At the transition-state theory on rev-vdW-DF2//r2SCAN+rVV10 level, MoCl5 adsorbed on a full inhibitor layer of iodoethane (bound by EtI → C2H5* + I*; 1.7 per nm²), less one molecule per cell, on bare (100) face of TiN (supercell area of 1.78 nm²) (remark: not checked against measurements; its electronic state is in doubt; the inhibitors move aside, over an unknown barrier; with estimated vibrations) shows an Arrhenius desorption activation energy of the intact molecule at 400 °C of 5.35 eV, a common logarithm of k_des in s⁻¹ for the molecularly adsorbed species leaving intact at 250 °C of -32.3, a common logarithm of k_des in s⁻¹ for the molecularly adsorbed species leaving intact at 400 °C of -20.8 and a common logarithm of k_des in s⁻¹ for the molecularly adsorbed species leaving intact at 550 °C of -13.5.